β-silicon nitride, magnesium–silicon complex ($\mathrm{Mg_{Si}}$–$\mathrm{Si_{N}}$), charge +3, C1 but nearly Cs symmetry, atom: the defect's Si, with 4 N as neighbours by r2SCAN (remark: may depend on the cell's size and k-points) => ω$_E$ (stiffest axis, all other atoms clamped) 705 cm^-1, Einstein wavenumber along the intermediate principal axis (all other atoms fixed) 590 cm^-1, lowest vibrational wavenumber from the single-atom partial Hessian (all other atoms frozen) 438 cm^-1
monoclinic hafnia, silicon–oxygen complex ($\mathrm{Si_{Hf}}$–$\mathrm{O_{i}}$), charge +1, at a 3-fold site of O, C1 symmetry, atom: the defect's Si, with 6 O as neighbours by r2SCAN => ω$_E$ (stiffest axis, all other atoms clamped) 581 cm^-1, Einstein wavenumber along the intermediate principal axis (all other atoms fixed) 448 cm^-1, lowest vibrational wavenumber from the single-atom partial Hessian (all other atoms frozen) 423 cm^-1
4H-SiC (P63mc), O on C's site next to P on Si's site, 4H polytype, charge +1, Cs symmetry, atom: the defect's O, with 3 Si as neighbours by RPBE at r²SCAN's lattice => ω$_E$ (stiffest axis, all other atoms clamped) 539 cm^-1
quartz (silica) (P3$_2$21), oxygen–oxygen complex ($\mathrm{O_{i}}$–$\mathrm{O_{i}}$), charge +1, C1 but nearly C2 symmetry, atom: one of the defect's two O, with 1 O as neighbours by r2SCAN => ω$_E$ (stiffest axis, all other atoms clamped) 1214 cm^-1, Einstein wavenumber along the intermediate principal axis (all other atoms fixed) 407 cm^-1, lowest vibrational wavenumber from the single-atom partial Hessian (all other atoms frozen) 218 cm^-1
diamond cubic silicon (Fd$\bar{3}$m), iron–hydrogen complex ($\mathrm{Fe_{i}}$–$\mathrm{H_{i}}$), charge +1, Cs symmetry, atom: the defect's H, with 2 Si as neighbours by r2SCAN => ω$_E$ (stiffest axis, all other atoms clamped) 1384 cm^-1, Einstein wavenumber along the intermediate principal axis (all other atoms fixed) 1240 cm^-1, lowest vibrational wavenumber from the single-atom partial Hessian (all other atoms frozen) 434 cm^-1
wurtzite gallium nitride (P6$_3$mc), cadmium–hydrogen complex ($\mathrm{Cd_{Ga}}$–$\mathrm{H_{i}}$), charge 0, Cs symmetry, atom: the defect's H, with 1 N as neighbours by r2SCAN => ω$_E$ (stiffest axis, all other atoms clamped) 3206 cm^-1, Einstein wavenumber along the intermediate principal axis (all other atoms fixed) 1009 cm^-1, lowest vibrational wavenumber from the single-atom partial Hessian (all other atoms frozen) 967 cm^-1
corundum (aluminum oxide), carbon–carbon complex ($\mathrm{C_{O}}$–$\mathrm{C_{O}}$), charge +2, C1 symmetry, atom: one of the defect's two C, with 1 C and 3 Al as neighbours by r2SCAN => ω$_E$ (stiffest axis, all other atoms clamped) 1323 cm^-1, Einstein wavenumber along the intermediate principal axis (all other atoms fixed) 671 cm^-1, lowest vibrational wavenumber from the single-atom partial Hessian (all other atoms frozen) 532 cm^-1
monoclinic gallium(III) oxide, carbon–vacancy complex ($\mathrm{C_{O}}$–$\mathrm{V_{O}}$), charge +2, at a 3-fold site of O and a 4-fold site of O, C1 symmetry, atom: the defect's C, with 1 O and 3 Ga as neighbours by r2SCAN (remark: the structure may be metastable in r2SCAN) => ω$_E$ (stiffest axis, all other atoms clamped) 790 cm^-1, Einstein wavenumber along the intermediate principal axis (all other atoms fixed) 674 cm^-1, lowest vibrational wavenumber from the single-atom partial Hessian (all other atoms frozen) 584 cm^-1